Computed values

| Compound | System | Functional | Remark | Result |
|---|---|---|---|---|
| unsupported (010) thin film of β-phase (C2/m) Ga₂O₃ with a thickness of 10 cation layers | indexed on a 12.2 × 3.0 × 5.8 Å cell, with 2 H2O taken up on each face per 69 Å² cell | r2SCAN+rVV10 | not checked against measurements; sensitive to the arrangement of H | magnitude of the vacuum potential step across the slab 1.24 eV |
| a free-standing (100) film of 6 cation layers cut from rutile (P42/mnm) GeO2 | 2×2 cell, with 3 HF taken up on each face per 51 Å² cell | LDA on r2SCAN+rVV10 geometries | not checked against measurements; sensitive to the arrangement of H | magnitude of the vacuum potential step across the slab 0.53 eV |
| unsupported 10-cation-layer (110) film of zinc-blende ZnO (space group F-43m) | indexed on a 4.5 × 4.5 × 4.5 Å cell, 2×2 cell, with 3 H2O taken up on each face per 58 Å² cell | LDA on r2SCAN+rVV10 geometries | not checked against measurements; sensitive to the arrangement of H | magnitude of the vacuum potential step across the slab 0.00 eV |
| free-standing rs-GaN(100) (bulk space group Fm-3m, thickness of 8 cation layers) | 2×2 cell, with 2 HF taken up on each face per 36 Å² cell | r2SCAN on r2SCAN+rVV10 geometries | not checked against measurements; the film left that phase as it relaxed, and what it became depends on the search; sensitive to the arrangement of H | magnitude of the vacuum potential step across the slab 0.01 eV |
| unsupported 4-cation-layer slab model of the rutile (P42/mnm) SnO₂ (110) surface | 2×1 cell, with 2 NH3 taken up on each face per 43 Å² cell | LDA on r2SCAN+rVV10 geometries | not checked against measurements; sensitive to the arrangement of H | magnitude of the vacuum potential step across the slab 0.00 eV |
| unsupported (111) nanosheet comprising 5 cationic layers of orthorhombic Pbcn-ZrO₂ | indexed on a 5.0 × 5.6 × 5.2 Å cell, with 1 HF taken up on each face per 48 Å² cell | r2SCAN on r2SCAN+rVV10 geometries | not checked against measurements; the Pbcn crystal isn't quite a minimum; it may have no barrier to the lower form; sensitive to the arrangement of H; only metastable | magnitude of the vacuum potential step across the slab 0.55 eV |
| vacuum-separated Hf₀.₅Zr₀.₅O₂ (001) slab containing 6 cation planes and constructed from the tetragonal structure (space group P42/nmc) | indexed on a 3.6 × 3.6 × 5.2 Å cell, Hf and Zr in alternate planes, with 1 × (O replaced by NH) on each face per 26 Å² cell | r2SCAN+rVV10 | not checked against measurements; it may have no barrier to the lower form; sensitive to the arrangement of H; only metastable | magnitude of the vacuum potential step across the slab 0.00 eV |
| free-standing fluorite (Fm-3m) CeO₂(100) slab with 6 cation layers | with 3 HF taken up on each face per 29 Å² cell | HSE06 on r2SCAN+rVV10 geometries | not checked against measurements; some molecules are loosely bound and turn easily; sensitive to the arrangement of H | magnitude of the vacuum potential step across the slab 0.00 eV; change in ionization potential relative to the bare film (from the bulk VBM, averaged over both surfaces) 0.14 eV |
| vacuum-separated HfO₂ (001) slab containing 2 cation planes and constructed from the tetragonal structure (space group P42/nmc) | indexed on a 3.6 × 3.6 × 5.2 Å cell, with 2 H2O taken up on each face per 25 Å² cell | r2SCAN+rVV10 | not checked against measurements; it may have no barrier to the lower form; sensitive to the arrangement of H; only metastable | magnitude of the vacuum potential step across the slab 0.49 eV |